DFT results

Calculations on W-site Mo (Mo$_\text{W}$) (site 2 of 2) in trigonal TaNbW$_2$Se$_8$ [P3m1] (substituted fraction x = 1/8) with optPBE-vdW (remark: doubtful: it includes the strain energy of another functional's geometry) yield a substitution energy of -0.42 eV.
With N12, we obtain for Mn substituting for Ni in IrNi3Si4 [R3] (1 in 12) an electronic density of states near the Fermi level (within about 0.4 eV) of 0.316 states/eV per atom.
With DFT (PBEsol), we obtain for a neutral P-on-In antisite (next to 1 N) in In4NP3 [Pmm2] (32-atom cell, from the pure elements) an E$_{form}$ of 1.28 eV.
With PET-OMat-S (machine-learned potential), we obtain for a neutral vacant Ca site (Vac$_\text{Ca}$) in tetragonal CaCuAl [I4/mmm] (supercell size: 30 atoms, reference: pure elements) an E$_{form}$ of 2.29 eV.
Calculations on monoclinic Ta$_5$Bi [P2/m] with hybrid DFT (HSE06) yield a calculated energy gap of 0.00 eV.
Calculations on monoclinic CaLaCuTe$_3$(010) surface [P2$_1$/m] (4.3 Å thick film) with DFT (r2SCAN) yield a surface energy of 0.43 J m⁻².
Calculations on the (110) surface of Mn2Au3Al [P4mm] (9.5 Å film) with DFT (r2SCAN) yield an average nearest-neighbour interatomic distance of 2.683 Å.
With DFT (PBEsol), we obtain for a neutral vacant Tl site (Vac$_\text{Tl}$) in rhombohedral CsTlO$_2$ [R-3m] (28-site supercell) a calculated largest energy gap near the Fermi level of 1.229 eV and a calculated HOMO-LUMO gap of 0.000 eV.
Calculations on a neutral vacant Ge site (Vac$_\text{Ge}$) (5-fold site) in orthorhombic Zr$_3$Ge$_3$N$_8$ [Imm2] (supercell size: 28 atoms, reference: pure elements) with DFT (r2SCAN) yield an E$_{form}$ of 3.10 eV.
Calculations on monoclinic In$_2$HfSiO$_7$(010) surface [Cm] (13.2 Å thick film) with DFT-LDA yield an electron affinity (EA) of 4.62 eV.
With DFT (r2SCAN), we obtain for trigonal PdAs$_2$O$_6$ [P-31m] an atomic volume of 10.5 Å^3/atom.
With r2SCAN+D3(BJ)-ATM, we obtain for tetragonal CsKPdH$_4$(100) surface [I-4m2] (12.1 Å thick film) an ionization potential of 4.47 eV.